Compound  Symmetry  Case  Theory  Remark  Work function [eV]
RuPS  P21/c  (001) surface, 8.1 Å film  HSE06  doubtful  5.05